First-principles data

| Formula | Space group | System | Method | Remark | Calculated Eg [eV] | experimental value |
|---|---|---|---|---|---|---|
| BaCaAu2Ag2 | #164 | at 8 GPa | r2SCAN | - | 0.0 | - |
| ordered Ge0.875Si0.125 | #8 | - | HISS+SOC | - | 1.1 | - |
| ZnHfSiO5 | #15 | - | optB86b-vdW+U | - | 3.8 | - |
| Ca5VO6 | #12 | -2% uniaxial strain parallel to [010] | r²SCANh | not the ground state | 2.4 | - |
| HgGa4P4Se | #160 | - | evGW0@r²SCAN | - | 1.7 | - |
| BaSr2CaS4 | #10 | - | HSE06 | - | 3.3 | - |
| Cs2KRbSe2 | #115 | constrained to the Cs2KRbTe2 lattice | HSE06 | - | 2.3 | - |
| SrGeSb2O8 | #12 | - | HSE06 | - | 3.6 | - |
| HfSn2PtS8 | #12 | - | vdW-DF-cx | - | 0.7 | - |
| Zr2Ta2SiGe | #63 | - | r2SCAN | - | 0.0 | - |
| Cu2AuSbSe4 | #121 | - | HISS | doubtful | 0.5 | - |
| CrB-type NiB | - | sheared by +6.75% between the [100] and [010] axes | r2SCAN | - | 0.0 | unstrained NiB (Cmcm): band gap 0 eV (metallic, no gap) |
| NbCdI4 | #12 | - | rVV10 | - | 0.0 | - |
| CdN6 | #5 | +2.4% uniaxial strain parallel to [100] | DD-r²SCANH | - | 4.9 | - |
| Ni2C | #189 | constrained to the Ni2B lattice | HSE06 | - | 0.0 | - |
| HgTe | #154 | (11-20) in-plane biaxial strain of +1% | r2SCAN | - | 1.0 | unstrained HgTe (zincblende, F-43m): band gap 0.0 eV (298 K, zero-gap, direct) |